First-principles data

Formula; Symmetry; Case; Functional; Remark; Result; observed
Fe3Te4; C2/m; -; r2SCAN; -; V/N 25.1 Å3/atom; -
HfSiAs; P4/nmm, #129; (001) surface, sites: 1; RPA, on RPBE's structures; -; "RPA adsorption energy of H -0.30 eV; adsorption energy of OH in the random phase approximation 0.16 eV; atomic hydrogen adsorption energy minus OH adsorption energy within the random-phase approximation (RPA) -0.46 eV"; -
Sc₃Ag₂Zn₂; I4mm, #107; (110) surface; r2SCAN; -; vacuum work function 3.89 eV; -
Mg₃VO₄; Pm3̄m, #221; v_{V}⁰; r2SCAN+U; -; total magnetic moment change ΔM upon vacancy formation 1 Bohr magnetons; -
LiSnN; P6₃mc, #186; -; HSE06; -; computed bandgap energy 1.39 eV; -
ScInP2; P3m1; -; r2SCAN+rVV10; -; "shear modulus 31 GPa; E-modulus 82 GPa"; -
Be₂SiC₂; P4₂/nmc, #137; -; r2SCAN; -; V/N 8.2 Å3/atom; -
In₄Al₂S₉; P2₁, #4; -; r2SCAN+rVV10; -; bulk modulus B 40 GPa; -
Be₂Se₃; Cm, #8; spin polarization neglected; r2SCAN+rVV10; -; "density 4.32 g/cm³; cohesive energy 3.79 eV atom⁻¹"; -
Zn2Sn5P8; P-42m; -; DD-RSH-CAM with spin-orbit coupling; -; computed bandgap energy 1.34 eV; -
Rh₂RuS₄; C2/m, #12; (001) surface; r2SCAN+rVV10; -; surface energy 1.13 J/m^2; -
Ca₂OSe; Pmmm, #47; -; r2SCAN; -; "shear modulus 40 GPa; E-modulus 101 GPa"; -
Sc2ZrNi2CuSn3; Imm2; -; r2SCAN; -; "density 6.84 g/cm³; formation energy ΔEcp relative to the most competing phases 13 meV atom⁻¹; cohesive energy 4.74 eV atom⁻¹; density of states at the Fermi level 0.48 per eV per atom"; -
BeF2; Cm; -; r2SCAN+rVV10; -; "density 1.68 g/cm³; formation energy ΔEcp relative to the most competing phases 29 meV atom⁻¹; cohesive energy 5.38 eV atom⁻¹"; "BeF2 (amorphous): density = 1.98 g/cm³; BeF2 (phase not stated): cohesive energy = 359.4 kcal/mol"
AgAuScInO₄; R3m, #160; -; HSE06; -; computed bandgap energy 1.22 eV; -
Tb₂PtSn; P2₁/m, #11; -; r2SCAN; -; ΔEf -1.13 eV atom⁻¹; -
PbLu₁₅W₇TcO₄₈; P1, #1; -; HSEsol; -; computed bandgap energy 1.90 eV; -
CaLa₄Si₃O₁₃; P3̄, #147; -; HSE06; -; computed bandgap energy 6.43 eV; -
FeCuGa₂; Fm3̄m, #225; -; r2SCAN; -; "largest local moment 2.18 Bohr magnetons; magnetization 0.00 T; abs(P(EF)) 0.00 %; energy of the lowest non-ferromagnetic order relative to the ferromagnetic state -84 meV per magnetic atom"; -
CsTh2Te3; P63/mmc; (0001) surface; r2SCAN; -; vacuum work function 1.53 eV; -
BaAl₂Te₄; Cccm, #66; (001) surface; r2SCAN+rVV10; -; surface energy 0.45 J/m^2; -
Nb6AgBi; P4/nmm; -; r2SCAN; -; bulk modulus B 88 GPa; -
BaSrCuScO3Se; P4/nmm; -; HSE06+D3; -; ΔEf -2.70 eV atom⁻¹; -
MgAl₃SnN₅; P2₁, #4; (102̄) surface; r2SCAN; may be polar; surface energy 2.08 J/m^2; -